Computed values

Task: estimate the optB88-vdW result for SnPbGe2CSi3 (Pm) (remark: doubtful: the cell and its end members may not have kept one structure).
Answer: energy of mixing from SnPbGe3Si3 and SnPbC3Si3 in the Pm structure 68.48 meV/atom